ordered Zr<sub>0.5</sub>Ti<sub>0.5</sub>Se<sub>2</sub> [#10], freestanding sheet, thickness of 2 layers
functional: LDA
cleaving energy: 0.28 J/m2